Calculated properties

## rhombohedral MnNi$_{3}$O$_{4}$ [R-3m]
PET-OMat results
(∂P/∂T)_V at 300 K (MLIP): 5.67 MPa/K

## ZrGeSb [P4/nmm]
PET-OMAD results
(∂P/∂T)_V at 300 K (MLIP): 3.25 MPa/K

## cubic SnIrZr [F-43m]
PET-OMAD results
(∂P/∂T)_V at 300 K (MLIP): 3.33 MPa/K